DFT results

UppASD on a fit to orders in HSE06 predicts that AcFeO3 (Pm-3m, #221) has a T_N used for spin dynamics of 962 K, a maximum spin-wave frequency at 300 K of 22.4 THz and a line width Δν of the topmost magnon mode at 300 K of 1.3 THz.
UppASD on a fit to orders in HSE06 gives FeTi2O5 (Cmcm) a T_N used for spin dynamics of 26 K.
UppASD on a fit to orders in HSE06 gives orthorhombic CaVO3 (Pnma) a T_N used for spin dynamics of 186 K.
UppASD on a fit to orders in HSE06 predicts that Sr3Fe2O5 (Immm, #71) has a T_N used for spin dynamics of 309 K and a line width Δν of the topmost magnon mode at 300 K of 2.5 THz.